Calculations on H_i in a supercell of m-HfO2(010) between TiN(001) electrode slabs (4.2 Å from the electrode's outer plane at interface 1, in the monoclinic HfO2, 9.4×10¹³ per cm²) with LAK (remark: one site in one model; includes another atom's leaving its site; includes a wider rearrangement of the stack; only its sign was checked against measurements) yield a ΔSBH for electrons (positive = increase in effective work function) of 0.30 eV.